PBE+U gives monoclinic K1 Na3 Ni1 O3 [Cc] a maximum site-projected spin moment of 1.620 μ_B. r²SCAN gives ZrWN2 [P-6] (-1% biaxial strain in the (0001) plane) a lattice constant a of 5.220 Å, a unit-cell edge length c of 5.894 Å, a ρ of 10.85 g/cc, an average nearest-neighbor distance of 2.092 Å, a shortest Zr nearest-neighbour distance of 2.116 Å and a first-shell Zr bond distance (max.) of 2.243 Å.